- RhCuAl2 [P4/mmm], (110) surface, 4.2 Å film: RPBE density of electronic states g(E) within roughly 0.2 eV on either side of the Fermi level 0.550 states/eV per atom
- B1 manganese(II) oxide: PBE (remark: not the ground state) density of electronic states g(E) within roughly 0.2 eV on either side of the Fermi level 0.453 states/eV per atom, average electron speed at the Fermi level 3.448 10⁵ m/s, spin polarization near E_F 42.72 %, maximum spin magnetic moment on a single atom 4.321 μB [measured: ordered moment = 5 μB (for Mn, neutron diffraction)]
- Mo, (001) film, about 8 Å thick, with Ta for the outermost Mo: PBE density of electronic states g(E) within roughly 0.2 eV on either side of the Fermi level 1.170 states/eV per atom
- ordered TaW₀.₅Mo₀.₅ [Immm], (0 1 0)-oriented surface, 9.2-Å-thick slab: PBEsol density of electronic states g(E) within roughly 0.2 eV on either side of the Fermi level 0.765 states/eV per atom
- TiNbO₄ [I4̄m2], (1 0 0)-oriented surface, 3.9-Å-thick slab: PBEsol density of electronic states g(E) within roughly 0.2 eV on either side of the Fermi level 0.387 states/eV per atom
- tin antimonide [I4̄m2]: PBE density of electronic states g(E) within roughly 0.2 eV on either side of the Fermi level 0.536 states/eV per atom
- TiAu₂ [I4/mmm], (0 0 1)-oriented surface, 16.9-Å-thick slab: AM05 density of electronic states g(E) within roughly 0.2 eV on either side of the Fermi level 1.006 states/eV per atom, spin polarization near E_F 8.78 %, maximum spin magnetic moment on a single atom 0.290 μB
- Ni2GeSi [Pmn21], (100) surface, 10.1 Å film: PBE density of electronic states g(E) within roughly 0.2 eV on either side of the Fermi level 0.378 states/eV per atom
- NiAl₄ [I4/m], (0 0 1)-oriented surface, 7.7-Å-thick slab: revPBE (remark: doubtful) density of electronic states g(E) within roughly 0.2 eV on either side of the Fermi level 0.281 states/eV per atom
- dizirconium silicide [I4/mcm], (1 0 1)-oriented surface, 6.2-Å-thick slab: LDA density of electronic states g(E) within roughly 0.2 eV on either side of the Fermi level 1.034 states/eV per atom
- titanium hydride, film with its surfaces parallel to the (110) planes, with a thickness of about 8 Å: WC density of electronic states g(E) within roughly 0.2 eV on either side of the Fermi level 0.509 states/eV per atom
- Ti2SiGe [P-6m2], (010) surface, 3.5 Å film: revPBE (remark: doubtful) density of electronic states g(E) within roughly 0.2 eV on either side of the Fermi level 0.450 states/eV per atom
- MoSi2-type HfPd₂: PBEsol density of electronic states g(E) within roughly 0.2 eV on either side of the Fermi level 0.625 states/eV per atom
- tin monophosphide [P3̄m1], (112̄0)-oriented surface, 6.2-Å-thick slab: PBE (remark: doubtful) density of electronic states g(E) within roughly 0.2 eV on either side of the Fermi level 0.074 states/eV per atom
- FeB, (010) film, about 7 Å thick, with Mn for the outermost Fe: r2SCAN density of electronic states g(E) within roughly 0.2 eV on either side of the Fermi level 0.429 states/eV per atom, spin polarization near E_F -50.27 %, maximum spin magnetic moment on a single atom 2.897 μB
- Co₂AlBi [P2₁], (0 0 1)-oriented surface, 5.0-Å-thick slab: PBEsol density of electronic states g(E) within roughly 0.2 eV on either side of the Fermi level 1.974 states/eV per atom
- Ti3Cu2Al [Pmmn], (010) surface, 8.3 Å film: LDA density of electronic states g(E) within roughly 0.2 eV on either side of the Fermi level 1.012 states/eV per atom
- hcp nickel [P6₃/mmc], (0001)-oriented surface, 8.0-Å-thick slab: PBE density of electronic states g(E) within roughly 0.2 eV on either side of the Fermi level 1.897 states/eV per atom, spin polarization near E_F -82.18 %, maximum spin magnetic moment on a single atom 0.714 μB
- hcp Re [P63/mmc]: r2SCAN+SOC density of electronic states g(E) within roughly 0.2 eV on either side of the Fermi level 0.702 states/eV per atom
- AuCuAl2 [P21/m], (001) surface, 18.9 Å film: LDA (remark: doubtful) density of electronic states g(E) within roughly 0.2 eV on either side of the Fermi level 0.248 states/eV per atom
- hcp Zn [P63/mmc], (0001) surface, 21.6 Å film: PBE density of electronic states g(E) within roughly 0.2 eV on either side of the Fermi level 0.182 states/eV per atom
- HgSiCSe [R3m], sheet, 3 layers: PBE+D3(BJ) density of electronic states g(E) within roughly 0.2 eV on either side of the Fermi level 0.349 states/eV per atom
- FeB-type titanium monoboride, (0 0 1)-oriented surface, 9.1-Å-thick slab: PBE density of electronic states g(E) within roughly 0.2 eV on either side of the Fermi level 0.726 states/eV per atom
- SrAuSi₃ [I4mm], (1 0 0)-oriented surface, 6.6-Å-thick slab: r2SCAN density of electronic states g(E) within roughly 0.2 eV on either side of the Fermi level 0.451 states/eV per atom